Task: estimate the DFT-LDA result for potassium hexafluororuthenate(V) (No. 148) (remark: doubtful: it includes the strain energy of another functional's geometry).
Answer: formation energy from the elements -2.27 eV atom⁻¹